Simulation summary

hydroxylated rutile SnO2(110), with 4.7 terminal OH and 4.7 bridging OH per nm², surface O atom (bonded to 3 Sn; 3.3 Å below the surface's top heavy atom; one of 6 alike)
functional: r²SCAN+rVV10
shortest O–Sn bond: 2.05 Å
distance from O to its farthest bonded Sn neighbor: 2.06 Å